{"formula": "M'-YTaO4", "sg": "#13", "case": "(10-1)-oriented surface, top layer O, then O and YTa, from the bulk band edges", "xc": "r²SCAN", "electron affinity (EA) [eV]": 2.72}
{"formula": "LaZnB5O10", "sg": "#14", "case": "(10-1)-oriented surface, top layer O, then B (out of BO2), 2 O (out of BO2) and O, from the bulk band edges", "xc": "HSE06", "electron affinity (EA) [eV]": 1.38}
{"formula": "Ca2NbMoO6", "sg": "#12", "case": "(100)-oriented surface, top layer 2 O, then NbMo, from the bulk band edges", "xc": "r2SCAN+U", "electron affinity (EA) [eV]": 2.59}
{"formula": "BaSr3S4", "sg": "#123", "case": "(111)-oriented surface, top layer BaS, then SrS, from the bulk band edges", "xc": "r2SCAN+rVV10", "electron affinity (EA) [eV]": 1.99}
{"formula": "ferruccite (NaBF4)", "case": "(001)-oriented surface, top layer F, then NaBF2, from the bulk band edges", "xc": "HSE06", "electron affinity (EA) [eV]": 0.54}
{"formula": "SrTi(PO4)2", "sg": "C2/m", "case": "(101) surface, ending in 2 O over 2 O and P, from the bulk band edges", "xc": "HSE06", "electron affinity (EA) [eV]": 4.41}
{"formula": "Ca2BiVO6", "sg": "#36", "case": "(110)-oriented surface, top layer O, then CaO, from the bulk band edges", "xc": "HSE06", "electron affinity (EA) [eV]": 1.71}
{"formula": "LiCaUF8", "sg": "#82", "case": "(112)-oriented surface, top layer F, then F and F, from the bulk band edges", "xc": "r2SCAN+U", "electron affinity (EA) [eV]": 6.09}
{"formula": "MgBeSi2P4", "sg": "I-4", "case": "(101) surface, ending in Mg over P and Si, from the bulk band edges", "xc": "r²SCAN", "electron affinity (EA) [eV]": 3.27}
{"formula": "BaAgP", "sg": "P63/mmc", "case": "(10-11) surface, ending in half a plane of Ba over Ag, from the bulk band edges", "xc": "HSE06", "electron affinity (EA) [eV]": 1.58}
{"formula": "CsCu2Br3", "sg": "Cmcm", "case": "(010) surface, ending in half a plane of Cu over 2 Br, from the bulk band edges", "xc": "HSE06", "electron affinity (EA) [eV]": 2.97}
{"formula": "La3CoO6", "sg": "Cmc21", "case": "(110) surface, ending in O over La, O and Co, from the bulk band edges", "xc": "HSE06", "electron affinity (EA) [eV]": 1.89}